First-principles data

crystal	space group	system	functional	remark	work function minus that of the bare surface [eV]
elemental ruthenium	P6_3/mmc	silver impurity atom on the (0001) facet, unreconstructed vicinal (01-19) surface, close-packed A-type step (square microfacet), alternating A and B steps, average terrace width 10.5 Å, one Ag per 8.1 Å of step length, Ag adatom at an fcc hollow site on the terrace	DFT (PBEsol)	converged only to about 0.04 eV	-0.25
Cu	Fm-3m	solute Sn on the (111) surface, unreconstructed, with the B step (close-packed, with a triangular microfacet), on the vicinal (332) surface with terraces 11.7 Å wide, one Sn per 7.6 Å of step, with Sn attached to the step as an adatom	DFT (PBEsol)	converged only to about 0.04 eV	0.00